We ran DFT (PBEsol) on Mn at the Mg position in Ga₂MgCa [Fm3̄m, No. 225] (1 out of 8) (remark: doubtful: the moment doesn't fit the electron count, so bands are partly filled on this k-mesh) and found that its net spin moment of the cell is 3.519 μB and its largest spin moment on one atom is 3.634 μB.